First-principles data

LaBiV<sub>2</sub>O<sub>8</sub> (#119); r2SCAN; vibrational free energy (50 K) 65 meV/atom; vibrational free energy (100 K) 63 meV/atom; vibrational free energy (200 K) 50 meV/atom; vibrational free energy (298 K) 30 meV/atom; vibrational free energy (600 K) -68 meV/atom; vibrational free energy (1000 K) -254 meV/atom